Simulation summary

According to RPBE//r2SCAN+rVV10, the reaction O-AlMe2* + O3 → O-AlMe(OOOMe)* (oxidant's insertion; following O-H* + AlMe3 → O-AlMe2* + CH4; the grafted Al is bonded to one O and one OH of the surface) on low-cristobalite SiO₂(101) with 4.9 single silanol groups per square nanometre (1.63 nm² cell) (remark: not checked against measurements; a barrierless path may exist; a lower path may exist; one determinant describes ozone poorly; the surface has already gained unpaired spins) has an activation barrier (from the adsorbed state) of 0.10 eV and an overall barrier (largest rise from any state to a later one) of 0.10 eV.
According to HSE06-D3(BJ)//r2SCAN+rVV10, the etch step (*Ge)(*GeH)2Ge(NH2) + HF(g) → (*Ge)(*GeH)GeF(NH2) + *GeH2 (HF breaking the Ge-Ge chain bond) on Ge(110) with a single hydrogen atom chemisorbed on each first-layer germanium atom (1.36 nm² cell) (remark: r2SCAN+rVV10 missed its lab check on barriers) has an activation barrier (from the adsorbed state) of 2.53 eV, a transition-state energy (relative to the separated reactants) of 1.93 eV and a reverse barrier of 1.04 eV.